Compound & Space group & Case & Functional & Margin from the conduction edge up to the lowest empty d level by G0W0 from HSE06 [eV] \\
\hline
LiNiSnO$_{4}$ & Imma & start: HSE06 & spin-polarised G0W0@HSE06 & 0.00 \\
Na$_{2}$MnGeO$_{4}$ & Pc & start: HSE06 & spin-polarised G0W0@HSE06 & 3.29 \\
LiNbO3-type MnTiO$_{3}$ & - & start: HSE06 & spin-polarised G0W0@HSE06 & 0.00 \\